First-principles data

SiO2(101) (α-cristobalite) with 4.9 single silanols/nm², post-modified with 0.6 HF/nm², recoil ejection of F from the surface, kick along the outward normal to the F atom, which has 1 F-Si bond to the surface and lies 1.62 Å below the highest atom, 1.63 nm² cell at 0 K, one trajectory after a recoil of 8.628 eV / r2SCAN molecular dynamics / normal kinetic energy of the F atom at 5.99 fs 6.80 eV / normal kinetic energy of the F atom at 12.99 fs 4.72 eV / normal kinetic energy of the F atom at 19.84 fs 3.47 eV / normal kinetic energy of the F atom at 30.34 fs 2.49 eV / normal kinetic energy of the F atom at 39.34 fs 2.12 eV / normal kinetic energy of the F atom at 51.34 fs 1.76 eV
initially adsorbate-free Al(111) slab with F added at an areal density of 3.6 nm⁻², recoil ejection of F from the surface, kick along the outward normal to the F atom, which has 1 F-Al bond to the surface and is outermost, 0.83 nm² cell at 0 K, one trajectory after a recoil of 7.732 eV / r2SCAN molecular dynamics / normal kinetic energy of the F atom at 6.33 fs 6.06 eV / normal kinetic energy of the F atom at 13.78 fs 4.11 eV / normal kinetic energy of the F atom at 21.23 fs 2.89 eV / normal kinetic energy of the F atom at 32.03 fs 1.88 eV / normal kinetic energy of the F atom at 44.91 fs 1.39 eV / normal kinetic energy of the F atom at 59.46 fs 1.14 eV
bare p(2×2) buckled-dimer (100) surface of germanium modified by adding 1.6 fluorine atoms per square nanometer, recoil ejection of F from the surface, kick along the outward normal to the F atom, which has 1 F-Ge bond to the surface and is outermost, 1.28 nm² cell at 0 K, one trajectory after a recoil of 5.173 eV / r2SCAN molecular dynamics / normal kinetic energy of the F atom at 7.8 fs 3.86 eV / normal kinetic energy of the F atom at 17.3 fs 2.41 eV / normal kinetic energy of the F atom at 27.1 fs 1.64 eV / normal kinetic energy of the F atom at 41.23 fs 1.16 eV / normal kinetic energy of the F atom at 57.56 fs 0.92 eV
AlN(0001), with NH2 on three in four of the top Al atoms and NH3 on the rest, then modified (NH2 replaced by F: 1.0 per nm²), recoil ejection of F from the surface, kick along the outward normal to the F atom, which has 1 F-Al bond to the surface and lies 0.80 Å below the highest atom, 1.00 nm² cell at 0 K, one trajectory after a recoil of 9.106 eV / r2SCAN molecular dynamics / normal kinetic energy of the F atom at 5.73 fs 8.03 eV / normal kinetic energy of the F atom at 11.92 fs 6.84 eV / normal kinetic energy of the F atom at 17.45 fs 6.06 eV / normal kinetic energy of the F atom at 24.54 fs 5.26 eV / normal kinetic energy of the F atom at 30.85 fs 4.67 eV / normal kinetic energy of the F atom at 38.91 fs 4.08 eV
initially adsorbate-free Mo(100) slab with F added at an areal density of 2.5 nm⁻², recoil ejection of F from the surface, kick along the outward normal to the F atom, which has 2 F-Mo bonds to the surface and is outermost, 0.79 nm² cell at 0 K, one trajectory after a recoil of 5.9 eV / r2SCAN molecular dynamics (remark: the fragment may still share charge with the slab where its flight was stopped) / normal kinetic energy of the F atom at 7.17 fs 4.90 eV / normal kinetic energy of the F atom at 15.37 fs 3.51 eV / normal kinetic energy of the F atom at 23.37 fs 2.61 eV / normal kinetic energy of the F atom at 34.65 fs 1.86 eV / normal kinetic energy of the F atom at 47.72 fs 1.50 eV